{"formula": "Hg1 S4 Te4 Zn7", "sg": "P3m1", "case": "neutral Zn-site vacancy (V(Zn)) (site 4 of 7), 48 atoms per supercell", "xc": "r²SCAN", "mean outward shift of the defect site's first shell of neighbours [Å]": 0.063, "largest shift of a host atom [Å]": 0.246}
{"formula": "Al3 As1 In5 P7", "sg": "R3m", "case": "neutral As antisite on the P site (As(P)) (site 2 of 7), 64 atoms per supercell", "xc": "r²SCAN", "mean outward shift of the defect site's first shell of neighbours [Å]": 0.054, "largest shift of a host atom [Å]": 0.070}
{"formula": "TaSn2", "sg": "I4/mcm", "case": "neutral Ta vacancy, 24-atom cell", "xc": "r²SCAN", "mean outward shift of the defect site's first shell of neighbours [Å]": 0.004, "largest shift of a host atom [Å]": 0.084}
{"formula": "Ge3 Mo1 Nb4", "sg": "C2/c", "case": "neutral Ge antisite on the Mo site (Ge(Mo)), 32 atoms per supercell", "xc": "r²SCAN", "mean outward shift of the defect site's first shell of neighbours [Å]": 0.012, "largest shift of a host atom [Å]": 0.060}
{"formula": "Au6 Cu1 Pd1", "sg": "P4/mmm", "case": "neutral Cu antisite on the Pd site (Cu(Pd)), 32 atoms per supercell", "xc": "r²SCAN", "mean outward shift of the defect site's first shell of neighbours [Å]": -0.026, "largest shift of a host atom [Å]": 0.030}
{"formula": "Ti4CoBi2", "sg": "C2/c", "case": "neutral Bi vacancy, 28-atom cell", "xc": "r²SCAN", "mean outward shift of the defect site's first shell of neighbours [Å]": 0.015, "largest shift of a host atom [Å]": 0.104}
{"formula": "Cu2 O4 Sn1 Zn1", "sg": "C2/m", "case": "neutral Zn antisite on the Sn site (Zn(Sn)), 32 atoms per supercell", "xc": "r²SCAN", "mean outward shift of the defect site's first shell of neighbours [Å]": 0.056, "largest shift of a host atom [Å]": 0.081}
{"formula": "Cs2 Ge1 Se4", "sg": "P-1", "case": "neutral Cs-site vacancy (V(Cs)) (site 2 of 2), 28 atoms per supercell", "xc": "r²SCAN", "mean outward shift of the defect site's first shell of neighbours [Å]": 0.044, "largest shift of a host atom [Å]": 0.166}
{"formula": "Cd2 Hg1 Mg1 Te4", "sg": "Amm2", "case": "neutral Te-site vacancy (V(Te)) (next to 2 Cd and 2 Hg), 32 atoms per supercell", "xc": "r²SCAN", "mean outward shift of the defect site's first shell of neighbours [Å]": -0.228, "largest shift of a host atom [Å]": 2.229}
{"formula": "Mo1 N8 Ta2 W5", "sg": "P1", "case": "neutral W-site vacancy (V(W)) (site 2 of 5), 32 atoms per supercell", "xc": "r²SCAN", "mean outward shift of the defect site's first shell of neighbours [Å]": 0.070, "largest shift of a host atom [Å]": 0.131}
{"formula": "Mg1 Pd9 Ti2", "sg": "P4/mmm", "case": "neutral Pd-site vacancy (V(Pd)) (site 1 of 4), 48 atoms per supercell", "xc": "r²SCAN", "mean outward shift of the defect site's first shell of neighbours [Å]": -0.023, "largest shift of a host atom [Å]": 0.058}
{"formula": "Mg4Pt2PdAg", "sg": "R-3m", "case": "neutral Pd-on-Mg antisite (14-fold site), 32-atom cell", "xc": "r²SCAN", "mean outward shift of the defect site's first shell of neighbours [Å]": -0.009, "largest shift of a host atom [Å]": 0.064}